- (010)-oriented In4Sn5 surface (C2/m), 4.8 Å film: r²SCAN work function Φ 4.4 eV
- NbAu6Ni (P4/mmm): r²SCAN magnetic moment per atom 0.0 μB/atom
- (100)-oriented Nb4Pt surface (Fmmm), 3.4 Å film: GGA-PBEsol work function Φ 3.8 eV
- (010)-oriented LaVOSe2 surface (C2/m), 7.8 Å film: GGA-PBEsol specific surface energy 0.9 J/m²
- Ga8TeSe6S (P3m1): r2SCAN+D3(BJ) unit-cell parameter a 3.776 Å, cell length c 32.26 Å
- ordered ScTe0.5Se0.5 (P-6m2), Se_Te (q = 0) center, 48-atom cell: DFT-LDA electronic density of states near the Fermi level (within about 0.4 eV) 0.782 states/eV per atom
- ordered Ga0.75Al0.25P (I2_12_12_1), In_Al center, 1 in 4: HSE calculated max. energy gap near EF 2.252 eV, calculated gap between the highest occupied and lowest unoccupied levels 2.252 eV
- Mo3Al8 (C2/m), Ag substituting for Al (site 4 of 4), 1 in 24: r2SCAN+SOC substitution energy 2.1 eV